compound & system & method & result \\
\hline
monoclinic (P21/c) Hf0.5Zr0.5O2 with Ba on 3.12% of the cation sites and compensating vacancies on 1.56% of the O sites & clamped to the polar phase's (111) plane at +3% biaxial strain, in its own lowest orientation, one quasi-random Zr16Hf15BaO63 cell & r2SCAN+rVV10 & mean net Bader charge of Ba 1.53 e; mean net Bader charge of Hf 2.72 e; mean net Bader charge of Zr 2.67 e; mean net Bader charge of O -1.35 e \\
vacancy-compensated Ba-doped Pca2₁ ZrO$_{2}$, Ba on 3.12% of cation sites and vacancies on 1.56% of O sites & (111) film, +1% biaxial strain, one Zr$_{31}$BaO$_{63}$ SQS & r2SCAN+rVV10 & mean net Bader charge of Ba 1.53 e; mean net Bader charge of Zr 2.69 e; mean net Bader charge of O -1.34 e \\